## tetragonal YSi₂(103) contact to orthorhombic V₂MoO₈(100)
r²SCAN+rVV10 with HSE06 band edges results
remark: this method failed a lab check: a barrier's change between two metals on one substrate
electron barrier: -0.0223 eV
hole barrier: 1.97 eV

## hexagonal Cd(101̄0) contact to monoclinic Ba₂ZnO₃(001)
r²SCAN+rVV10 with HSE06 band edges results
remark: this method failed a lab check: a barrier's change between two metals on one substrate
electron barrier: 1.68 eV
hole barrier: 2.79 eV

## hexagonal MoP(0001) contact to cubic CeO₂(111)
r²SCAN+rVV10 with HSE06 band edges results
remark: this method failed a lab check: a barrier's change between two metals on one substrate
electron barrier: 0.737 eV
hole barrier: 2.74 eV

## hexagonal YGa₂(101̄1) contact to tetragonal MgAs₄(100), lattice match 2
r²SCAN+rVV10 with HSE06 band edges results
remark: this method failed a lab check: a barrier's change between two metals on one substrate
electron barrier: 0.817 eV
hole barrier: 0.585 eV